{"compound": "MnP-type NiSi", "space_group": "Pnma, orthorhombic", "system": "P = 10 GPa", "method": "PBE", "density of states N(E) averaged over approximately EF ± 0.2 eV [states/eV per atom]": 0.234}
{"compound": "Sr2PbNbO6", "space_group": "P4mm", "method": "PBEsol", "density of states N(E) averaged over approximately EF ± 0.2 eV [states/eV per atom]": 0.125}
{"compound": "Pd₄GeSn", "space_group": "P6̄m2, hexagonal", "system": "P = 7.5 GPa", "method": "LDA", "density of states N(E) averaged over approximately EF ± 0.2 eV [states/eV per atom]": 0.461}
{"compound": "Sn₃CuO₄", "space_group": "P4mm, tetragonal", "system": "+3% biaxial strain parallel to (001), zero out-of-plane strain", "method": "rev-vdW-DF2", "density of states N(E) averaged over approximately EF ± 0.2 eV [states/eV per atom]": 0.262, "elastic strain energy [meV per atom]": 17.54, "average in-plane stress (tensile positive) [GPa]": 5.440}
{"compound": "CdSiAsCl", "space_group": "P3m1", "system": "at 6 GPa", "method": "vdW-DF-C09", "density of states N(E) averaged over approximately EF ± 0.2 eV [states/eV per atom]": 0.355}
{"compound": "FeMn₂CSn", "space_group": "P4/mmm, tetragonal", "method": "PBEsol", "density of states N(E) averaged over approximately EF ± 0.2 eV [states/eV per atom]": 0.955, "spin polarization near the Fermi level [%]": -19.23, "highest spin moment of any atom [μB]": 1.258}
{"compound": "Sn₂InCuO₆", "space_group": "Pmm2, orthorhombic", "method": "r2SCAN", "density of states N(E) averaged over approximately EF ± 0.2 eV [states/eV per atom]": 0.188, "spin polarization near the Fermi level [%]": -81.19, "highest spin moment of any atom [μB]": 0.179}
{"compound": "CuNb", "space_group": "P6̄m2, hexagonal", "method": "PBE", "density of states N(E) averaged over approximately EF ± 0.2 eV [states/eV per atom]": 0.775, "Fermi velocity averaged over the Fermi surface [10⁵ m/s]": 5.113}
{"compound": "AgAu₂Co", "space_group": "C2/m, monoclinic", "method": "revPBE", "density of states N(E) averaged over approximately EF ± 0.2 eV [states/eV per atom]": 0.892, "Fermi velocity averaged over the Fermi surface [10⁵ m/s]": 3.058, "spin polarization near the Fermi level [%]": -67.21, "highest spin moment of any atom [μB]": 1.810}
{"compound": "MnFeNi2", "space_group": "I-4m2", "system": "-1.5% uniaxial strain along [100]", "method": "PBEsol", "remark": "not the ground state; doubtful: the cells may be in different spin or electronic states, so their differences needn't come from the stated change", "density of states N(E) averaged over approximately EF ± 0.2 eV [states/eV per atom]": 0.952, "Fermi velocity averaged over the Fermi surface [10⁵ m/s]": 2.391, "spin polarization near the Fermi level [%]": -20.88, "highest spin moment of any atom [μB]": 3.023, "elastic strain energy [meV per atom]": 6.425, "uniaxial stress (tension positive) [GPa]": -1.780}
{"compound": "AlCoNi", "space_group": "F4̄3m, cubic", "method": "PBE", "density of states N(E) averaged over approximately EF ± 0.2 eV [states/eV per atom]": 1.565, "Fermi velocity averaged over the Fermi surface [10⁵ m/s]": 1.670, "spin polarization near the Fermi level [%]": -65.89, "highest spin moment of any atom [μB]": 0.738}
{"compound": "HfTe₂", "space_group": "P3̄m1, trigonal", "method": "LDA", "density of states N(E) averaged over approximately EF ± 0.2 eV [states/eV per atom]": 0.309, "Fermi velocity averaged over the Fermi surface [10⁵ m/s]": 5.609}